First-principles data

Sr2Pb [Pnma] by HSE -> theoretical band gap 0.3 eV
AlCa<sub>2</sub>O<sub>6</sub>Ta [P2<sub>1</sub>/c] by GW (G0W0 from r2SCAN) -> theoretical band gap 6.7 eV